DFT (PBEsol) run on β-lead(IV) oxide in P4_2/mnm, tetragonal finished: lattice parameter along the a axis = 4.999 Å, lattice parameter c = 3.413 Å, D_calc = 9.315 g/cm^3, avg. NN distance r_NN = 2.175 Å, average distance between Pb and its 6 nearest neighbours = 2.180 Å [experimental value: a = 4.93, c = 3.37 Å (rutile), density 9.64 g/cm³ (298 K)]
r2SCAN meta-GGA run on titanium molybdenum silicide (TiMoSi) in P3m1, trigonal finished: V/N = 15.9 Å^3/atom